Calculated properties

With HSE06 ΔSCF on r2SCAN+rVV10 geometries, we obtain for an N atom (in a molecule with no bond to the surface; bonded to 2 C and Si; one of 2 alike) of intact adsorbed SiH2(NEt2)2 on (0001)-oriented α-Al2O3 with its surface hydroxylated to 15.3 bridging OH per nm² (surface coverage 0.73 nm⁻²) (remark: not checked against measurements) a N 1s core-level shift (CLS) vs. N bonded to 2 C and Si in gas-phase BDEAS of -0.86 eV.